Calculated properties

DFT (PBEsol) predicts that TiHf<sub>2</sub>O<sub>6</sub> (I4/mmm, #139) (P = 8 GPa) has a theoretical direct gap E<sub>g</sub>,dir of 1.520 eV.